Calculated properties

Task: estimate the HSE result for a freestanding 2H-phase WS<sub>2</sub> monolayer with one W atom replaced by S under 2% in-plane biaxial tension (remark: such sites, shapes and spins missed their lab check).
Answer: net spin moment (charge +1) 1 μB, net spin moment (charge 0) 0.0 μB and net spin moment (charge -1) 1 μB

Q: What does HSE give for extra H atom at an interstitial site near the amorphous Al<sub>2</sub>O<sub>3</sub>/amorphous InGaZnO<sub>4</sub> interface (amorphous Al<sub>2</sub>O<sub>3</sub> layer, 5.2 Å away from interface 2, bonded to 1 oxygen when the charge is +1 and to 3 aluminum when it is -1) (remark: one site in one model)?
A: The net spin moment (charge state +1) is 0.00 μB, the length of the H atom's shortest bond, to O (charge state +1) is 0.967 Å and the intrinsic atomic orbital (IAO) charge of the H atom (charge state +1) is 0.42 e.

Q: What does HSE give for O-deficient site (V_O) with added N close to the a-Al<sub>2</sub>O<sub>3</sub>/a-InGa<sub>3</sub>Zn<sub>2</sub>O<sub>8</sub> interface (2.6 Å deep in a-InGa<sub>3</sub>Zn<sub>2</sub>O<sub>8</sub>, measured from interface 1) (remark: one site in one model)?
A: The net spin moment (charge state +2) is 1 μB, the length of the N atom's shortest bond, to O (charge state +2) is 1.337 Å, the intrinsic atomic orbital (IAO) charge of the N atom (charge state +2) is -0.41 e and the largest Hirshfeld spin of one atom, on N (charge state +2) is 0.61 μB.

Q: What does HSE give for a Si vacancy with added 3 H near the interface of SiO2 on Si(001) (model 3) (3.4 Å from interface 1 on the Si side) (remark: one site in one model)?
A: The net spin moment (charge state -1) is 0.00 μB.

Task: estimate the HSE result for V_O defect in the interface region of a-Al<sub>2</sub>O<sub>3</sub> on a-In<sub>3</sub>GaZn<sub>2</sub>O<sub>8</sub> (a-In<sub>3</sub>GaZn<sub>2</sub>O<sub>8</sub> side, 5.2 Å from interface 2, local coordination 2 In + 2 Zn) (remark: one site in one model).
Answer: net spin moment (charge state +1) 1 μB, shortest distance across the vacancy, Zn-Zn (charge state +1) 2.65 Å and largest Hirshfeld spin of one atom, on Zn (charge state +1) 0.22 μB

Q: What does HSE give for an adatom of O on free-standing monolayer InSe (remark: the same atoms are lower as another defect; such sites, shapes and spins missed their lab check)?
A: The net spin moment (charge +2) is 0.0 μB, the distance from the O atom to its nearest neighbour, Se (charge +2) is 1.79 Å, the height of the O atom above the sheet's outer atomic plane (charge +2) is 0.83 Å, the Bader charge of the O atom (charge +2) is -1.05 e, the net spin moment (charge +1) is 1 μB and the distance from the O atom to its nearest neighbour, Se (charge +1) is 1.74 Å.

Task: estimate the HSE result for Cd_Sn point defect in suspended monolayer 1T-SnS<sub>2</sub> (remark: such sites, shapes and spins missed their lab check).
Answer: net spin moment (charge +2) 0.0 μB, distance from the Cd atom to its nearest neighbour, S (charge +2) 2.41 Å, Bader charge of the Cd atom (charge +2) 0.94 e, net spin moment (charge +1) 1 μB, distance from the Cd atom to its nearest neighbour, S (charge +1) 2.52 Å and Bader charge of the Cd atom (charge +1) 0.93 e

Task: estimate the HSE result for an O vacancy–SH complex near the amorphous SiO<sub>2</sub>/amorphous InGaZnO<sub>4</sub> interface (model 2) (1.2 Å deep in a-InGaZnO<sub>4</sub>, measured from interface 1) (remark: one site in one model; the passivant doesn't stay bonded at the defect).
Answer: net spin moment (charge state +1) 0.00 μB

Task: estimate the HSE result for V_O defect in the interface region of a-HfO<sub>2</sub> on a-SiO<sub>2</sub> (5.5 Å from interface 1 in a-HfO<sub>2</sub>, coordinated by 3 Hf) (remark: one site in one model).
Answer: net spin moment (charge state +2) 0.00 μB and shortest distance across the vacancy, Hf-Hf (charge state +2) 3.24 Å

Q: What does HSE give for a C dangling bond (backed by three Si, a C adatom on the hollow site) near the interface of SiO2 on the polar faces of 4H-SiC (model 3) (0.4 Å deep in amorphous SiO<sub>2</sub> measured from interface 1, SiO<sub>2</sub> on the (0001) Si face of 4H-SiC) (remark: one site in one model)?
A: The net spin moment (charge state 0) is 1 μB, the length of the C atom's shortest bond, to Si (charge state 0) is 1.964 Å, the intrinsic atomic orbital (IAO) charge of the C atom (charge state 0) is -0.66 e and the largest Hirshfeld spin of one atom, on C (charge state 0) is 0.70 μB.

Q: What does r²SCAN give for an isolated Zn atom dissolved in a-SiOₓ of composition x = 1.75 (charge: 0, configurational average over supercells) (remark: the glass is a bond-switching model)?
A: The net spin moment (at the transition state of migration) is 0 μB, the distance from Zn to its nearest atom (at the transition state of migration) is 2.58 Å and the strain energy of the glass (at the transition state of migration) is 0.35 eV.

Task: estimate the HSE result for N on O's site with added H near the interface of amorphous Al2O3 on amorphous InGaZn4O7 (6.4 Å into the amorphous InGaZn4O7 from interface 1) (remark: one site in one model; its depth differs with its charge).
Answer: net spin moment (charge state +3) 1 μB and largest Hirshfeld spin of one atom, on N (charge state +3) 0.65 μB